{"formula": "β-Si3N4(0001) with 6.0 NH2 and 6.0 NH per nm²", "case": "surface N atom (bonded to H and Si, and to Hf of the adsorbate; accepting an H bond from N; 0.1 Å above the adsorbate-free surface's top heavy atom) beside the adsorbed product of the step N-Hf(NEtMe)3* + NH3 → N-Hf(NH2)(NEtMe)2* + HNEtMe (earlier: Hf(NEtMe)4 binds at N-H and loses NEtMe as HNEtMe), coverage 0.67 per nm²", "xc": "r2SCAN ΔSCF on r2SCAN+rVV10 geometries", "remark": "its lab check passed, but had no case like this; the product may have lower forms", "E_B(N 1s) (adsorbate-free surface E_vac = 0, calibrated to one experimental line) [eV]": 400.28, "ΔBE(N 1s) vs. the substrate peak [eV]": -0.14, "initial-state part of BE(N 1s) − BE(substrate N 1s) [eV]": -0.21, "final-state relaxation term in BE(N 1s) − BE(substrate N 1s) [eV]": 0.07}